Simulation summary

Compound  Case  Method  Remark  Result
bare (100)-oriented silicon surface with asymmetric dimers in a primitive (2×2) pattern  Ti atom (in Br3Ti; bonded to 3 Br, and to 4 Si of the surface) of reacted TiBr4 (split into Br3Ti (on Si) and Br (on Si)), adsorbed at an areal density of 0.85/nm²  PBEsol ΔSCF on r²SCAN+rVV10 geometries  its lab check passed, but had no case like this; its calibration, in a metal, may not carry over; other products may be lower; less sure, as electrons probably drifted into a level that the hole pulls down; less sure for a transition metal in a compound  EB(Ti 2p3/2) (adsorbate-free surface E_vac = 0, calibrated to one experimental line) 460.39 eV
clean C54-TiSi2(001) slab  surface Ti atom (bonded to 6 Si, and to F and N of the adsorbate; 0.1 Å above the adsorbate-free surface's top heavy atom) beside reacted NF3 (split into N (on Si and Ti), F (on Si) and 2 × F (on Ti)), adsorbed at an areal density of 0.64/nm²  PBEsol ΔSCF on r²SCAN+rVV10 geometries  its lab check passed, but had no case like this; the thin slab distorts; the surface is metastable, as it has a lower form; its calibration, in a metal, may not carry over; other products may be lower  Ti 2p3/2 core-level binding energy relative to EF (calibrated against one experimental peak) 454.58 eV